Simulation summary

SiH<sub>3</sub>SiH<sub>2</sub> on I-precovered Mo(321) (6.3 I/nm²), 1.11 nm² surface supercell | optB88-vdW//rev-vdW-DF2 (remark: the same calculation in rev-vdW-DF2 missed its lab check on clean surfaces; the layer rearranges into a higher form than its reference, and a lower one may exist; an adsorbate has partly split; an adsorbed state may be short-lived) | change in adsorption energy from the clean surface (positive if weaker): 1.67 eV
CH<sub>3</sub>OH adsorbed on a (0001) ruthenium surface already carrying 2.5 acetylacetonate groups per square nanometer, 1.59 nm² cell, acac: acetylacetonate | rev-vdW-DF2 (remark: this method missed its lab check on clean surfaces; the clean surface's cell may differ in width) | change in adsorption energy from the clean surface (positive if weaker): -0.08 eV
adsorbed CH<sub>3</sub>CH<sub>2</sub>I on the iridium (111) surface already bearing 1.9 methylcyclopentadienyl groups per square nanometer, 1.61 nm² surface supercell | r2SCAN+rVV10//rev-vdW-DF2 (remark: the same calculation in rev-vdW-DF2 missed its lab check on clean surfaces; the clean surface's cell may differ in width) | change in adsorption energy from the clean surface (positive if weaker): 0.27 eV
SiI<sub>2</sub> adsorbed on Si-terminated Mo<sub>3</sub>Si(110) precovered with 4.4 Cl per nm², 1.35 nm² surface supercell | RPBE//rev-vdW-DF2 (remark: the same calculation in rev-vdW-DF2 missed its lab check on clean surfaces; an adsorbed state may be short-lived) | change in adsorption energy from the clean surface (positive if weaker): 0.06 eV